Calculated properties

At the r2SCAN level, InMg2Sb2 [P-3m1] shows a crystallographic density D_x of 4.83 g/cm³, an E_compound − E_competing phases of 106 meV atom⁻¹, a cohesion energy of 2.48 eV per atom and a DOS(E_F) of 0.34 per eV per atom. At the r2SCAN level, Mg3Ba2F10 [C2/m] shows a crystallographic density D_x of 4.51 g/cm³, an E_compound − E_competing phases of -3 meV atom⁻¹ and a cohesion energy of 5.19 eV per atom. According to r2SCAN, Cu3AsTe4 [I-42m] has a crystallographic density D_x of 6.08 g/cm³, an E_compound − E_competing phases of 7 meV atom⁻¹, a cohesion energy of 3.02 eV per atom and a DOS(E_F) of 0.29 per eV per atom. At the r2SCAN level, Ta2MgSrBa2O9 [P63/mmc] shows a crystallographic density D_x of 7.06 g/cm³, an E_compound − E_competing phases of 52 meV atom⁻¹ and a cohesion energy of 6.53 eV per atom. At the r2SCAN level, Ru3Zn [Pbcm] shows a crystallographic density D_x of 11.29 g/cm³, an E_compound − E_competing phases of 115 meV atom⁻¹, a cohesion energy of 5.03 eV per atom and a DOS(E_F) of 0.89 per eV per atom. At the r2SCAN level, ZrHf2N4 [Cmcm] shows a crystallographic density D_x of 9.99 g/cm³ and a cohesion energy of 7.22 eV per atom. According to r2SCAN, AlGaZn2As2S2 [Pm] has a crystallographic density D_x of 4.32 g/cm³, an E_compound − E_competing phases of 21 meV atom⁻¹ and a cohesion energy of 3.37 eV per atom. At the r2SCAN level, ZnAg2SiO4 [Pc] shows a crystallographic density D_x of 5.96 g/cm³, an E_compound − E_competing phases of 15 meV atom⁻¹ and a cohesion energy of 4.49 eV per atom.